First-principles data

Ti6CuTe2 in P-62m, (10-10) surface, 6.1 Å film by DFT (r2SCAN) → density of states within about 0.2 eV of the Fermi level 1.538 states/eV per atom
TiCoGe2 in P4/nmm, neutral Ge vacancy (4-fold site), 32-atom cell, from the pure elements by vdW-DF-cx (remark: doubtful: it includes the strain energy of another functional's geometry) → defect formation energy 2.6 eV
TlCoCl3 in P63/mmc, neutral O interstitial, 30-atom cell by hybrid DFT (HSE06) (remark: doubtful: the cells may be in different spin or electronic states, so their differences needn't come from the stated change) → calculated widest gap near the Fermi level 3.605 eV, calculated gap between filled and empty levels 3.605 eV
CaYSe2F in P4/nmm, tetragonal, (100) surface plane, 5.9 Å thick by hybrid DFT (HSE06) (remark: doubtful: the cell's symmetry or starting geometry may have kept it from a lower structure) → calculated band gap 0.3 eV
ScW in P4/nmm by r2SCAN+SOC → density of states within about 0.2 eV of the Fermi level 0.762 states/eV per atom, mean Fermi velocity 3.288 10⁵ m/s
CaRhGe3 in I4mm, tetragonal, magnesium replacing calcium, substitution level 1/5 by rMS-RPBEl (remark: doubtful: it includes the strain energy of another functional's geometry) → substitution energy 1.9 eV
CaSc4Ni5 in P4/mmm, tetragonal, (110) surface plane, 9.0 Å thick by r2SCAN+rVV10 → work function 3.4 eV
ordered Hf0.5Zr0.5N in Pmmn, orthorhombic, (100) surface plane, 14.1 Å thick by DFT (r2SCAN) → work function 3.9 eV
V2CdBr6, hafnium replacing vanadium in a sheet, substitution level 1/10 by DFT (PBEsol) → net spin moment of the cell 25 μB, largest spin moment on one atom 2.604 μB
MgNi2Te3 in P6322, hexagonal by DFT (PBEsol) → bulk modulus 82 GPa
Mo2VO6 in P42/mnm by DFT (PBEsol) → calculated band gap 0.0 eV
PtSbSe in Pmn21, orthorhombic, (010) surface plane, 10.3 Å thick by DFT (r2SCAN) → surface energy 1.3 J/m2
α-TiCl3, 2D slab, layer number N = 1 by DFT-LDA → work function 5.4 eV
half-Heusler NbCoGe by hybrid DFT (HSE06) → volume 15 Å³/atom
GaTaO4 in C2/m, monoclinic, (110) surface plane, 3.6 Å thick by HSE12s → electron affinity 3.1 eV
LiZnPO4 in I-4, (100) surface, 4.7 Å film by hybrid DFT (HSE06) → calculated smallest direct gap 5.707 eV
AgSeF5 in Cc, monoclinic by PET-MAD-S 1.6 (machine-learned potential) (remark: doubtful: it relaxed to a cell whose proportions differ from the given one's by over 8%) → shear modulus (Hill average) 8.71 GPa, Young's modulus (Hill average) 23.46 GPa, Poisson's ratio (Hill average) 0.346
InGa3Sb4 in Pm, neutral Sb-on-In antisite, 32-atom cell, from the pure elements by r2SCAN+D3(BJ)-ATM (remark: doubtful: it includes the strain energy of another functional's geometry) → defect formation energy 1.6 eV
Sn2SSe3 in R-3m by HSEsol → calculated smallest direct gap 1.197 eV
MgLaNiAl, (110) film, about 8 Å thick (on the ordered crystal's own axes), with Ga for the outermost Al by DFT (r2SCAN) → work function 4.0 eV
Mn5Ga6 in Immm, orthorhombic by DFT (r2SCAN) → energy of formation -0.2 eV/atom
ScIrBi in F-43m, cubic, (110) surface plane, 9.0 Å thick by DFT-LDA → density of states within about 0.2 eV of the Fermi level 0.818 states/eV per atom
CaScCu2Ga2 in P-3m1, trigonal by DFT (PBEsol) → elastic constant C33 105.1 GPa, elastic constant C44 32.74 GPa, Poisson's ratio (Hill average) 0.231, longitudinal speed of sound in a polycrystal 5.003 km/s, transverse speed of sound in a polycrystal 2.958 km/s, elastic Debye temperature 372.3 K
W2IrRh in I4/mmm, tetragonal by BLYP → density of states within about 0.2 eV of the Fermi level 0.467 states/eV per atom, mean Fermi velocity 7.374 10⁵ m/s